First-principles data

Task: estimate the r²SCAN+rVV10 result for the band of the O-H stretch of hydrogen-bonded OH bonded to two Al (the lower in wavenumber of 2 such; 3 modes per cell) at the reacting site before the step O-SiMe3* + ZnEt2 → O-ZnEt* + SiMe3Et (earlier: SiMe3(NMe2) binds at O-H and loses NMe2 as HNMe2) on hydroxylated alpha-Al$_{2}$O$_{3}$ (0001) carrying 15.3 × 10¹⁴ bridging OH/cm² (1.4 nm² cell) (remark: such values missed their lab check in r2SCAN+rVV10; rough for a hydrogen-bonded group).
Answer: anharmonic frequency (Morse estimate) 3381 1/cm

Task: estimate the r2SCAN result for Be-doped Si (Fd-3m, 3.9×10²⁰ cm⁻³, 0.781 at.% substitutional Be) (periodic array of neutral dopants, at the undoped r2SCAN lattice, no spin-orbit coupling) (remark: not checked against measurements).
Answer: doping shift ΔE$_{v}$ of the lowest-energy component of the split VB edge -0.401 eV, spectral weight of the lowest sublevel of the split valence band edge 13 %, shift of the second-lowest VBM sublevel (doped − undoped) 0.144 eV and spectral weight w of the second-lowest-lying state split from the VB edge 87 %

Q: What does rev-vdW-DF2 give for the Ir(CH$_{2}$CHCH$_{2}$)$_{3}$ + O → Ir(CH$_{2}$CHCH$_{2}$)$_{2}$(CH$_{2}$CHCH) + OH reaction with all species adsorbed on Ir(100) (remark: a lower path, on which other bonds change too, may exist)?
A: The stretched C-H bond length in the TS geometry (bond breaking) is 1.33 Å, the d(H–O) at the transition state for the incipient bond is 1.33 Å, the imaginary frequency of the transition state (magnitude, rigid slab) is 1157 1/cm, the total net Bader charge of the adsorbed species in the TS geometry is -0.42 e and the zero-point energy correction to the forward activation energy is -0.12 eV.

Q: What does r2SCAN give for heavily carbon-doped BAs (F-43m, 1.1×10²¹ dopant atoms/cm³ on 3.12% of the arsenic sites) (periodic array of neutral dopants, at the undoped r2SCAN lattice) (remark: the same calculation in HSE06 missed its lab check)?
A: The change in conductivity effective mass on including SOC (pristine host, rigid-band model, same hole density) is 10 %.

Q: What does optB88-vdW//rev-vdW-DF2 give for the splitting of CH$_{3}$C(CH$_{3}$)NCCH$_{2}$* into CH$_{3}$CCH$_{3}$* and CH$_{2}$CN* on the (010) face of NiSi terminated by nickel and silicon (b the shortest axis, c the longest) (remark: the same calculation in rev-vdW-DF2 missed its lab check)?
A: The forward barrier E$_{a}$,fwd, referenced to the adsorbed reactant is 1.17 eV.

Q: What does HSE06 + transition-state theory with a kT/h prefactor give for the •C≡Si3 defect near the Al$_{2}$O$_{3}$/4H-SiC(0001) interface (0.9 Å into the 4H-SiC from interface 2, the C face, (000-1), of 4H-SiC against Al2O3, total charge 0, reaction: C-H + H′2 → C-H′ + HH′) (remark: one path at one site in one model; more than one step, with one saddle converged; this method missed its lab check)?
A: The lg(k$_{f}$/s⁻¹), ZPE-corrected, at 125 °C is -4.6, the lg(k$_{f}$/s⁻¹), ZPE-corrected, at 400 °C is 2.8, the log10 k_−1 (k_−1 in s⁻¹, reverse step, ZPE-corrected) at 125 °C is -4.5 and the log10 k_−1 (k_−1 in s⁻¹, reverse step, ZPE-corrected) at 400 °C is 2.8.

Task: estimate the r²SCAN-D4/SMD//B3LYP-D4 with no outer waters and a literature proton hydration energy result for the ionic dissociation of C$_{4}$H$_{6}$O$_{5}$ in liquid H2O yielding C$_{4}$H$_{5}$O$_{5}$⁻ + H⁺ (ligand, in any protonation state: L-malate) (remark: the same calculation in ωB97M-V/SMD missed its lab check; the method's mean absolute error on like measurements is 3.4 log units).
Answer: −log K$_{a}$ at 25 °C 4.4

Q: What does r2SCAN give for Sr on Hf's site in HfZrO4 (Pc) (polar orthorhombic phase, Hf and Zr in alternate (001) planes, charge 0) (remark: such values missed their lab check, which had only other elements)?
A: The mean Zr 3d BE shift vs. defect-free bulk in the initial-state approximation (2 atoms 3.6 Å from the defect centre, lower-valued of 2 groups at this distance) is -0.26 eV and the zirconium 3d initial-state chemical shift in binding energy, referenced to the perfect lattice and averaged over the 2 atoms in the higher-valued of 2 distinct sets lying 3.6 Å from the centre of the defect is -0.12 eV.